Computed values

Au₂S₃Si(010) [#21] was studied in r2SCAN+rVV10 (remark: may be polar), where its surface formation energy equals 0.50 J m-2.
AsMg₃N [#63] was studied in r²SCAN, where its density equals 3.48 g/cm3, its energy above the convex hull of competing phases equals 196 meV/atom, its cohesive energy Ec equals 3.26 eV per atom and its Fermi-level density of states equals 0.18 per eV per atom.